Calculated properties

1. melt-quenched amorphous gallium-germanium-selenium (26 at.% Ga, 28 at.% Ge and 46 at.% Se): r²SCAN with HSE06's shift (remark: a learned potential made the glass; this method failed a lab check: Tauc gap, between like materials) calculated Tauc band gap 0.978 eV
2. amorphous Ti54Hf46 oxide: r²SCAN with HSE06's shift (remark: a learned potential made the glass) calculated Tauc band gap 4.250 eV, n(633 nm) 2.271
3. melt-quenched amorphous Y$_{18.6}$Si$_{11.7}$Zr$_{6.2}$O$_{63.6}$: r²SCAN with HSE06's shift (remark: a learned potential made the glass) calculated Tauc band gap 5.701 eV, n(633 nm) 1.874
4. amorphous Si64Ca26B10 oxynitride with 39% N: r²SCAN with HSE06's shift (remark: a learned potential made the glass) calculated Tauc band gap 5.192 eV, n(633 nm) 1.764